Computed values

orthorhombic TaTi3Si4 (Pmmm)
functional: optB86b-vdW
formation energy per atom: -0.5 eV/atom